First-principles data

When NiPt in R-3m is calculated with LAK (remark: doubtful: it includes the strain energy of another functional's geometry), the ΔE (vs. P2 phase) is -29.32 meV/atom.